Simulation summary

Compound; Symmetry; Case; Method; Result
EuOBr; P4/nmm; -; r2SCAN+rVV10; formation energy -2.75 eV atom⁻¹
BeMgTe2 (103) surface; I-42d; -; r2SCAN+rVV10; surface energy σ 0.61 J/m²
SrGeSe2; P2_1/c; -; r2SCAN meta-GGA; magnetization M 0.00 Bohr magnetons per atom
wurtzite ZnO; P63mc; (21-30) surface; r2SCAN+rVV10; surface energy σ 1.36 J/m²